crystal, system, functional, remark, "Cu 2p3/2 binding energy (referenced to the Fermi level, calibrated to one measured line) [eV]", binding energy offset of the copper 2p3/2 photoemission peak from the substrate's own peak [eV]
clean Cu(111), "surface Cu atom (bonded to 9 Cu, and to Cl and Mo of the adsorbate; 0.2 Å above the adsorbate-free surface's top heavy atom; one of 2 alike) beside the adsorbed product of the step MoO2Cl2 → MoOCl2* + O*, coverage 1.14 per nm²", RPBE ΔSCF on r2SCAN+rVV10 geometries, "its lab check passed, but had no case like this; not fully relaxed in its magnetic state; the product may have lower forms", 932.59, -0.22